DFT results

When Cu_i in α-quartz silica in P3_221 (charge 0, spin 1/2, about C2 symmetry, nucleus: O with 2 Si at 1.62 Å, 4.57 Å from the atom with the most spin, mean of 2 alike) is calculated with r²SCAN on HSE06 geometries (remark: this charge is never the stable one; in a test radical the isotropic part was over 25% off the all-electron value), the isotropic ¹⁷O hyperfine coupling a is -5.51 MHz and the axial ¹⁷O hyperfine coupling b (A∥ = a + 2b) is -1.27 MHz.
When perovskite SrTiO3 with 2 Sr replaced by Ca in a supercell of 8 formula units (one quasi-random cell, stress-free, space group Pmm2) is calculated with r²SCAN+rVV10 (remark: not checked against measurements), the share of O in the valence band edge is 0.97 and the share of Ti in the conduction band edge is 0.94.
When an O atom (bonded to 1 In, 1 Ga and 2 Zn; 2.87 Å from the defect) at an O vacancy holding two H (charge +2; as one H on metal and a hydroxyl; the missing O was bonded to 3 In and 1 Zn; nearest metals In at 2.1 Å, In at 2.1 Å, In at 2.6 Å, Zn at 2.7 Å and Ga at 3.2 Å) in amorphous InGaZnO4 (cooled at 3 K/ps) is calculated with r²SCAN (remark: such values missed their lab check; a learned potential made the glass), the quadrupole coupling C_Q of ¹⁷O is 2.92 MHz and the field-gradient asymmetry η is 0.71.
When a 4-layer stack of H-MoTe2 in AbA CaC AcA CaC stacking (sites lettered from the bottom, anions in capitals) is calculated with optB86b-vdW (remark: not checked against measurements), the computed band gap is 0.83 eV.
We ran CCSD(T)//PBE0-D3(BJ) on the gas-phase reaction Ti(iPr)4 → TiH(iPr)3 + propene (remark: not checked against measurements) and found that its reaction enthalpy at 298 K is 117.8 kJ/mol.
When the gas-phase ligand-exchange reaction BCl3 + Si2H6 → BHCl2 + SiH3SiH2Cl is calculated with r²SCAN-D4//ωB97X-D3(BJ) (remark: not checked against measurements), the activation enthalpy at 298 K (from separated reactants, singlet path) is 91.3 kJ/mol.
When a Zn atom (in C2H5Zn; bonded to C, and to 3 Ru of the surface) of the adsorbed product of the step ZnEt2 → ZnEt* + Et* on bare Ru(0001) slab (coverage 0.99 per nm²) is calculated with RPBE ΔSCF on r²SCAN+rVV10 geometries (remark: not checked against measurements; the product may have lower forms), the core-level Zn 2p3/2 binding-energy shift (relative to Zn bonded to 2 C in gaseous ZnEt2, after adding the adsorbate-free surface's work function) is -2.54 eV.
We ran rev-vdW-DF2 on the surface step CH2C(C)CH(ads) → CH2CC(ads) + CH(ads) on CsCl-structured RuSi(110) with mixed Ru/Si termination and found that its C-C distance in the transition state (breaking bond) is 1.93 Å, its magnitude of the transition state's imaginary frequency (rigid slab) is 442 cm-1, its net Bader charge on the adsorbate in the transition state is -2.00 e and its zero-point correction to the forward barrier is -0.11 eV.